Simulation summary

* methylated silica glass (SiCOH) with equal numbers of methyl groups and Si atoms (simulation cell Si22C22O33H66), reaction Si-CH3 + NH3 → Si-NH2 + CH4 of one molecule with one Si-CH3 bond, TS for breaking one 1.84 Å Si-C bond singled out for low TS energy, attacked Si center bearing 3 O and 1 C, outgoing C attached to 3 H and 1 Si with its other bonds 110°, 111° and 113° from the one that breaks: r²SCAN+rVV10 (remark: the glass is a bond-switching model) imaginary wavenumber with the rest of the glass held still 933 cm-1, distance from the attacked Si to the leaving C 2.47 Å, distance from the attacked Si to the molecule's N 1.83 Å, distance from the molecule's N to the transferred H 1.14 Å, distance from the leaving C to the transferred H 1.60 Å
* amorphous SiO2 with one OH group to six Si (modelled as Si36O75H6), reaction Si-O + HCl → Si-Cl + H-O of one molecule with one Si-O bond, at one 1.6 Å bond picked as typical, with the attacked Si bonded to 4 O, and the leaving O to 2 Si at an angle of 150° to the bond, at the transition state: r²SCAN+rVV10 (remark: the glass is a bond-switching model) imaginary wavenumber with the rest of the glass held still 18 cm-1, distance from the attacked Si to the leaving O 1.81 Å, distance from the attacked Si to the molecule's Cl 2.37 Å, distance from the molecule's Cl to the transferred H 1.87 Å, distance from the leaving O to the transferred H 1.03 Å
* organosilicate glass (SiCOH) in porous form (methyl:Si = 2:3, cell formula Si27C18O45H54), reaction Si-CH3 + HCl → Si-Cl + CH4 of one molecule with one Si-CH3 bond, at one 1.84 Å bond picked for a low product, with the attacked Si bonded to 3 O and 1 C, and the leaving C to 3 H and 1 Si at angles of 110°, 111° and 111° to the bond, at the transition state: r²SCAN+rVV10 (remark: the glass is a bond-switching model) imaginary wavenumber with the rest of the glass held still 285 cm-1, distance from the attacked Si to the leaving C 2.25 Å, distance from the attacked Si to the molecule's Cl 2.73 Å, distance from the molecule's Cl to the transferred H 1.85 Å, distance from the leaving C to the transferred H 1.21 Å
* vitreous SiO2, reaction Si-O + HF → Si-F + H-O of one molecule with one Si-O bond, in the transition-state structure for one 1.63 Å bond of the attacked SiO4 unit, selected for a low-energy TS, the leaving O bridging 2 Si at an angle of 125°: r²SCAN+rVV10 (remark: a learned potential made the glass) imaginary wavenumber with the rest of the glass held still 514 cm-1, distance from the attacked Si to the leaving O 1.78 Å, distance from the attacked Si to the molecule's F 1.94 Å, distance from the molecule's F to the transferred H 1.18 Å, distance from the leaving O to the transferred H 1.19 Å
* hydrogenated amorphous silicon carbonitride (SiCN:H) with 39% H (modelled as Si36N22C28H54), reaction Si-C + HF → Si-F + H-C of one molecule with one Si-C bond, at one 1.87 Å bond picked for a low transition state, with the attacked Si bonded to 4 C, and the leaving C to 1 H and 3 Si at angles of 85°, 104° and 123° to the bond, at the transition state: r²SCAN+rVV10 (remark: the glass is a bond-switching model) imaginary wavenumber with the rest of the glass held still 722 cm-1, distance from the attacked Si to the leaving C 2.06 Å, distance from the attacked Si to the molecule's F 2.12 Å, distance from the molecule's F to the transferred H 1.24 Å, distance from the leaving C to the transferred H 1.32 Å
* vitreous Hf2Si2O5N2, reaction Hf-O + HF → Hf-F + H-O of one molecule with one Hf-O bond, at one 1.89 Å bond picked as typical, with the attacked Hf bonded to 3 O and 2 N, and the leaving O to 1 Si and 1 Hf at an angle of 157° to the bond, at the transition state: r²SCAN+rVV10 (remark: a learned potential made the glass; the attacked bond doesn't fully break) imaginary wavenumber with the rest of the glass held still 221 cm-1, distance from the attacked Hf to the leaving O 2.08 Å, distance from the attacked Hf to the molecule's F 2.10 Å, distance from the molecule's F to the transferred H 1.56 Å, distance from the leaving O to the transferred H 1.02 Å
* methyl-terminated OSG (SiCOH) with Me/Si ≈ 0.33 (Si30C10O55H30 cell), reaction Si-O + H2O → Si-OH + H-O of one molecule with one Si-O bond, TS structure, for one Si–O bond (1.64 Å, Si–O–Si angle 124°) chosen for a low-lying TS, with 3 O and 1 C around the attacked Si and 2 Si around the leaving O: r²SCAN+rVV10 (remark: the glass is a bond-switching model) imaginary wavenumber with the rest of the glass held still 792 cm-1, distance from the attacked Si to the leaving O 1.95 Å, distance from the attacked Si to the molecule's O 1.79 Å, distance from the molecule's O to the transferred H 1.16 Å, distance from the leaving O to the transferred H 1.26 Å
* silicon-rich a-SiN:H ([H] = 13 at.%, cell composition Si52N56H16), reaction Si-N + H2 → Si-H + H-N of one molecule with one Si-N bond, at the top of the reaction barrier for one typical 1.75 Å bond, first shell of the attacked Si: 4 N, of the leaving N: 3 Si at 125° and 127° to the bond: r²SCAN+rVV10 (remark: the glass is a bond-switching model; other bonds change too; the highest of 2 saddles; a higher saddle may lie on the way) imaginary wavenumber with the rest of the glass held still 583 cm-1, distance from the attacked Si to the leaving N 1.87 Å, distance from the attacked Si to the molecule's attacking H 2.99 Å, distance from the molecule's attacking H to the transferred H 1.12 Å, distance from the leaving N to the transferred H 1.21 Å
* vitreous HfO2, reaction Hf-O + NH3 → Hf-NH2 + H-O of one molecule with one Hf-O bond, at one 3.55 Å bond picked for a low transition state, with the attacked Hf bonded to 6 O, and the leaving O to 3 Hf at angles of 85°, 95° and 126° to the bond, at the transition state: r²SCAN+rVV10 (remark: a learned potential made the glass; other bonds change too; the attacked bond doesn't fully break) imaginary wavenumber with the rest of the glass held still 918 cm-1, distance from the attacked Hf to the leaving O 3.32 Å, distance from the attacked Hf to the molecule's N 2.27 Å, distance from the molecule's N to the transferred H 1.29 Å, distance from the leaving O to the transferred H 1.27 Å
* amorphous silicon oxycarbide with 9% C and no H (modelled as Si42C10O64), reaction Si-O + H2 → Si-H + H-O of one molecule with one Si-O bond, at one 1.61 Å bond picked as typical, with the attacked Si bonded to 4 O, and the leaving O to 2 Si at an angle of 129° to the bond, at the transition state: r²SCAN+rVV10 (remark: the glass is a bond-switching model; the attacked bond doesn't fully break) imaginary wavenumber with the rest of the glass held still 1024 cm-1, distance from the attacked Si to the leaving O 1.83 Å, distance from the attacked Si to the molecule's attacking H 1.66 Å, distance from the molecule's attacking H to the transferred H 1.12 Å, distance from the leaving O to the transferred H 1.13 Å
* amorphous SiBCN containing 8 atomic percent hydrogen (modeled as Si28B24N54C8H10), reaction B-N + NH3 → B-NH2 + H-N of one molecule with one B-N bond, at one 1.46 Å bond picked for a low transition state, with the attacked B bonded to 1 N and 2 C, and the leaving N to 1 B and 2 Si at angles of 98° and 130° to the bond, at the transition state: r²SCAN+rVV10 (remark: the glass is a bond-switching model; the attacked bond doesn't fully break) imaginary wavenumber with the rest of the glass held still 1400 cm-1, distance from the attacked B to the leaving N 1.62 Å, distance from the attacked B to the molecule's N 1.57 Å, distance from the molecule's N to the transferred H 1.39 Å, distance from the leaving N to the transferred H 1.23 Å
* BSG (Si30B8O72, B:Si = 4:15), reaction B-O + HF → B-F + H-O of one molecule with one B-O bond, at the top of the reaction barrier for one typical bond of 1.36 Å, first shell of 3 O around the attacked B and 1 B + 1 Si around the departing O, whose bond angle is 145°: r²SCAN+rVV10 (remark: the glass is a bond-switching model; the attacked bond doesn't fully break) imaginary wavenumber with the rest of the glass held still 869 cm-1, distance from the attacked B to the leaving O 1.52 Å, distance from the attacked B to the molecule's F 1.70 Å, distance from the molecule's F to the transferred H 1.17 Å, distance from the leaving O to the transferred H 1.20 Å
* vitreous Si2N2O, reaction Si-O + NH3 → Si-NH2 + H-O of one molecule with one Si-O bond, at one 1.67 Å bond picked for a low product, with the attacked Si bonded to 2 O and 2 N, and the leaving O to 2 Si at an angle of 89° to the bond, at the transition state: r²SCAN+rVV10 (remark: a learned potential made the glass; a higher saddle may lie on the way) imaginary wavenumber with the rest of the glass held still 1042 cm-1, distance from the attacked Si to the leaving O 1.81 Å, distance from the attacked Si to the molecule's N 1.85 Å, distance from the molecule's N to the transferred H 1.40 Å, distance from the leaving O to the transferred H 1.10 Å
* hydrogenated amorphous silicon, with 10% H (modelled as H12Si108), reaction Si-Si + H2O → Si-OH + H-Si of one molecule with one Si-Si bond, at one 2.43 Å bond picked for a low transition state and for a low product, with the attacked Si bonded to 4 Si, and the leaving Si to 4 Si at angles of 62°, 91° and 119° to the bond, at the transition state: r²SCAN+rVV10 (remark: a learned potential made the glass; the highest of 2 saddles) imaginary wavenumber with the rest of the glass held still 128 cm-1, distance from the attacked Si to the leaving Si 2.83 Å, distance from the attacked Si to the molecule's O 1.86 Å, distance from the molecule's O to the transferred H 1.01 Å, distance from the leaving Si to the transferred H 2.91 Å
* amorphous SiC:H dielectric whose H atomic fraction is 42% (represented by Si40C44H60), reaction Si-H + H2 → Si-H + H2 of one molecule with one Si-H bond, at one 1.49 Å bond picked for a low transition state, with the attacked Si bonded to 1 H and 3 C, and the leaving H to 1 Si, at the transition state: r²SCAN+rVV10 (remark: the glass is a bond-switching model; other bonds change too) imaginary wavenumber with the rest of the glass held still 1237 cm-1, distance from the attacked Si to the leaving H 1.75 Å, distance from the attacked Si to the molecule's attacking H 1.73 Å, distance from the molecule's attacking H to the transferred H 1.17 Å, distance from the leaving H to the transferred H 0.97 Å
* glassy phosphosilicate network of composition Si32P4O74 with 0.125 P atoms per Si, reaction P=O + H2O → P(OH)-OH of one molecule with one P=O bond, at one 1.46 Å bond picked as typical, with the attacked P bonded to 4 O, and the double bond's O to 1 P, at the transition state: r²SCAN+rVV10 (remark: the glass is a bond-switching model) imaginary wavenumber with the rest of the glass held still 957 cm-1, distance from the attacked P to the double bond's O 1.55 Å, distance from the attacked P to the molecule's O 2.04 Å, distance from the molecule's O to the transferred H 1.32 Å, distance from the double bond's O to the transferred H 1.14 Å
* vitreous MgAl2O4, reaction Mg-O + H2O → Mg-OH + H-O of one molecule with one Mg-O bond, at one 2.2 Å bond picked as typical, with the attacked Mg bonded to 5 O, and the leaving O to 2 Al and 2 Mg at angles of 90°, 95° and 106° to the bond, at the transition state: r²SCAN+rVV10 (remark: a learned potential made the glass; other bonds change too) imaginary wavenumber with the rest of the glass held still 250 cm-1, distance from the attacked Mg to the leaving O 3.16 Å, distance from the attacked Mg to the molecule's O 2.60 Å, distance from the molecule's O to the transferred H 0.99 Å, distance from the leaving O to the transferred H 1.96 Å
* a-SiN:H ([H] = 20 at.%, cell composition Si44N62H26), reaction Si-H + H2 → Si-H + H2 of one molecule with one Si-H bond, at one 1.45 Å bond picked as typical, with the attacked Si bonded to 1 H and 3 N, and the leaving H to 1 Si, at the transition state: r²SCAN+rVV10 (remark: the glass is a bond-switching model; a higher saddle may lie on the way) imaginary wavenumber with the rest of the glass held still 547 cm-1, distance from the attacked Si to the leaving H 1.69 Å, distance from the attacked Si to the molecule's attacking H 1.54 Å, distance from the molecule's attacking H to the transferred H 1.89 Å, distance from the leaving H to the transferred H 0.90 Å
* amorphous SiOCN containing 11 atomic percent hydrogen (modeled as Si40O40N18C10H14), reaction Si-N + H2 → Si-H + H-N of one molecule with one Si-N bond, at one 1.77 Å bond picked as typical, with the attacked Si bonded to 1 O, 2 N and 1 C, and the leaving N to 3 Si at angles of 107° and 122° to the bond, at the transition state: r²SCAN+rVV10 (remark: the glass is a bond-switching model; the attacked bond doesn't fully break) imaginary wavenumber with the rest of the glass held still 1389 cm-1, distance from the attacked Si to the leaving N 1.91 Å, distance from the attacked Si to the molecule's attacking H 1.71 Å, distance from the molecule's attacking H to the transferred H 1.08 Å, distance from the leaving N to the transferred H 1.26 Å
* vitreous HfAl2O5, reaction Al-O + NH3 → Al-NH2 + H-O of one molecule with one Al-O bond, at the top of the reaction barrier for one typical 1.82 Å bond, first shell of the attacked Al: 5 O, of the leaving O: 3 Al at 98° and 132° to the bond: r²SCAN+rVV10 (remark: a learned potential made the glass; other bonds change too; the attacked bond doesn't fully break) imaginary wavenumber with the rest of the glass held still 257 cm-1, distance from the attacked Al to the leaving O 1.98 Å, distance from the attacked Al to the molecule's N 2.16 Å, distance from the molecule's N to the transferred H 1.22 Å, distance from the leaving O to the transferred H 1.21 Å
* vitreous Si4O5N2, reaction Si-N + NH3 → Si-NH2 + H-N of one molecule with one Si-N bond, at one 1.71 Å bond picked as typical, with the attacked Si bonded to 1 O and 3 N, and the leaving N to 3 Si at angles of 113° and 119° to the bond, at the transition state: r²SCAN+rVV10 (remark: a learned potential made the glass; the attacked bond doesn't fully break) imaginary wavenumber with the rest of the glass held still 1117 cm-1, distance from the attacked Si to the leaving N 1.90 Å, distance from the attacked Si to the molecule's N 1.86 Å, distance from the molecule's N to the transferred H 1.46 Å, distance from the leaving N to the transferred H 1.20 Å
* vitreous SrTiO3, reaction Ti-O + H2O → Ti-OH + H-O of one molecule with one Ti-O bond, at one 1.78 Å bond picked as typical, with the attacked Ti bonded to 4 O, and the leaving O to 1 Ti and 3 Sr at angles of 99°, 108° and 133° to the bond, at the transition state: r²SCAN+rVV10 (remark: a learned potential made the glass; other bonds change too; the attacked bond doesn't fully break) imaginary wavenumber with the rest of the glass held still 107 cm-1, distance from the attacked Ti to the leaving O 1.92 Å, distance from the attacked Ti to the molecule's O 2.46 Å, distance from the molecule's O to the transferred H 1.42 Å, distance from the leaving O to the transferred H 1.07 Å
* amorphous Al2SiO5, reaction Si-O + NH3 → Si-NH2 + H-O of one molecule with one Si-O bond, at one 1.61 Å bond picked as typical, with the attacked Si bonded to 4 O, and the leaving O to 1 Si and 1 Al at an angle of 150° to the bond, at the transition state: r²SCAN+rVV10 (remark: a learned potential made the glass; other bonds change too; the highest of 2 saddles; the attacked bond doesn't fully break; a higher saddle may lie on the way) imaginary wavenumber with the rest of the glass held still 328 cm-1, distance from the attacked Si to the leaving O 1.76 Å, distance from the attacked Si to the molecule's N 3.07 Å, distance from the molecule's N to the transferred H 1.87 Å, distance from the leaving O to the transferred H 1.00 Å
* Si36F8O68 model of FSG (SiOF) containing 7 atom % F, reaction Si-O + HF → Si-F + H-O of one molecule with one Si-O bond, at one 1.63 Å bond picked for a low product, with the attacked Si bonded to 4 O, and the leaving O to 2 Si at an angle of 123° to the bond, at the transition state: r²SCAN+rVV10 (remark: the glass is a bond-switching model) imaginary wavenumber with the rest of the glass held still 516 cm-1, distance from the attacked Si to the leaving O 1.80 Å, distance from the attacked Si to the molecule's F 1.93 Å, distance from the molecule's F to the transferred H 1.16 Å, distance from the leaving O to the transferred H 1.20 Å